Calculated properties

We ran r2SCAN on CuPdCa4 (C2/c) and found that its palladium electric field gradient (Vzz) is -6.87 ×10²¹ V/m², its (Vxx − Vyy)/Vzz at the Pd site is 0.65, its modulus of the palladium nuclear quadrupole coupling e²Qq/h is 110 MHz, its max. NQR freq. (Pd) is 30.7 MHz, its copper electric field gradient (Vzz) is 1.98 ×10²¹ V/m² and its (Vxx − Vyy)/Vzz at the Cu site is 0.13. We ran r2SCAN on cristobalite-type BPO4 (I-4) and found that its boron electric field gradient (Vzz) is -0.074 ×10²¹ V/m², its (Vxx − Vyy)/Vzz at the B site is 0.00, its modulus of the boron nuclear quadrupole coupling e²Qq/h is 0.072 MHz, its max. NQR freq. (B) is 0.036 MHz, its phosphorus electric field gradient (Vzz) is -0.46 ×10²¹ V/m² and its (Vxx − Vyy)/Vzz at the P site is 0.00. We ran r2SCAN on SnZr4SbN2 (P-6m2) and found that its tin electric field gradient (Vzz) is -27.5 ×10²¹ V/m², its (Vxx − Vyy)/Vzz at the Sn site is 0.00, its antimony electric field gradient (Vzz) is -12.0 ×10²¹ V/m², its (Vxx − Vyy)/Vzz at the Sb site is 0.00, its modulus of the antimony nuclear quadrupole coupling e²Qq/h is 157 MHz and its max. NQR freq. (Sb) is 47.2 MHz. When VBi4Te7 (P-3m1) is calculated with r²SCAN+rVV10, the vanadium electric field gradient (Vzz) is 1.06 ×10²¹ V/m², the (Vxx − Vyy)/Vzz at the V site is 0.00, the modulus of the vanadium nuclear quadrupole coupling e²Qq/h is 1.33 MHz and the max. NQR freq. (V) is 0.285 MHz. We ran r2SCAN on AgSn2(PO4)3 (R-3) and found that its phosphorus electric field gradient (Vzz) is 0.46 ×10²¹ V/m² and its (Vxx − Vyy)/Vzz at the P site is 0.61. We ran r2SCAN on Rh2HfCa (P4/mmm) and found that its calcium electric field gradient (Vzz) is -2.08 ×10²¹ V/m², its (Vxx − Vyy)/Vzz at the Ca site is 0.00, its modulus of the calcium nuclear quadrupole coupling e²Qq/h is 2.05 MHz, its max. NQR freq. (Ca) is 0.440 MHz, its hafnium electric field gradient (Vzz) is 2.04 ×10²¹ V/m² and its (Vxx − Vyy)/Vzz at the Hf site is 0.00. We ran r2SCAN on Y2InGe2 (P4/mbm) and found that its yttrium electric field gradient (Vzz) is 5.13 ×10²¹ V/m², its (Vxx − Vyy)/Vzz at the Y site is 0.35, its indium electric field gradient (Vzz) is -7.74 ×10²¹ V/m², its (Vxx − Vyy)/Vzz at the In site is 0.00, its modulus of the indium nuclear quadrupole coupling e²Qq/h is 144 MHz and its max. NQR freq. (In) is 24.1 MHz. When IrHg2Li2O6 (C2/m) is calculated with r2SCAN, the lithium electric field gradient (Vzz) is 0.081 ×10²¹ V/m², the (Vxx − Vyy)/Vzz at the Li site is 0.86, the modulus of the lithium nuclear quadrupole coupling e²Qq/h is 0.078 MHz and the max. NQR freq. (Li) is 0.044 MHz. We ran r2SCAN on Fe5CuAl6 (Cmmm) and found that its copper electric field gradient (Vzz) is 2.92 ×10²¹ V/m², its (Vxx − Vyy)/Vzz at the Cu site is 0.29, its modulus of the copper nuclear quadrupole coupling e²Qq/h is 15.5 MHz and its max. NQR freq. (Cu) is 7.88 MHz. We ran r²SCAN+rVV10 on SnRaS2 (P21/c) and found that its radium electric field gradient (Vzz) is 19.2 ×10²¹ V/m², its (Vxx − Vyy)/Vzz at the Ra site is 0.30, its tin electric field gradient (Vzz) is -19.3 ×10²¹ V/m² and its (Vxx − Vyy)/Vzz at the Sn site is 0.34. When Sc3Co2Pt (P4/mmm) is calculated with r2SCAN, the cobalt electric field gradient (Vzz) is 0.56 ×10²¹ V/m², the (Vxx − Vyy)/Vzz at the Co site is 0.00, the modulus of the cobalt nuclear quadrupole coupling e²Qq/h is 5.64 MHz and the max. NQR freq. (Co) is 1.21 MHz. When Mn2TlCs3Br9 (P-3m1) is calculated with r²SCAN+U+rVV10, the thallium electric field gradient (Vzz) is -1.60 ×10²¹ V/m² and the (Vxx − Vyy)/Vzz at the Tl site is 0.00. We ran r2SCAN on RuNb2Te4 (C2/m) and found that its ruthenium electric field gradient (Vzz) is 6.65 ×10²¹ V/m², its (Vxx − Vyy)/Vzz at the Ru site is 0.88, its modulus of the ruthenium nuclear quadrupole coupling e²Qq/h is 73.9 MHz, its max. NQR freq. (Ru) is 19.9 MHz, its niobium electric field gradient (Vzz) is -4.04 ×10²¹ V/m² and its (Vxx − Vyy)/Vzz at the Nb site is 0.34. When Zn2RhSr8 (C2/m) is calculated with r²SCAN+rVV10, the rhodium electric field gradient (Vzz) is -2.19 ×10²¹ V/m², the (Vxx − Vyy)/Vzz at the Rh site is 0.03, the zinc electric field gradient (Vzz) is -4.08 ×10²¹ V/m², the (Vxx − Vyy)/Vzz at the Zn site is 0.64, the modulus of the zinc nuclear quadrupole coupling e²Qq/h is 12.0 MHz and the max. NQR freq. (Zn) is 3.38 MHz. When Au2PdNa6 (R-3m) is calculated with r2SCAN, the palladium electric field gradient (Vzz) is -4.27 ×10²¹ V/m², the (Vxx − Vyy)/Vzz at the Pd site is 0.00, the modulus of the palladium nuclear quadrupole coupling e²Qq/h is 68.2 MHz and the max. NQR freq. (Pd) is 20.5 MHz. We ran r2SCAN on Y5Mn2Bi (I4/mcm) and found that its manganese electric field gradient (Vzz) is -3.63 ×10²¹ V/m², its (Vxx − Vyy)/Vzz at the Mn site is 0.25, its modulus of the manganese nuclear quadrupole coupling e²Qq/h is 28.9 MHz, its max. NQR freq. (Mn) is 8.57 MHz, its bismuth electric field gradient (Vzz) is 0.86 ×10²¹ V/m² and its (Vxx − Vyy)/Vzz at the Bi site is 0.00.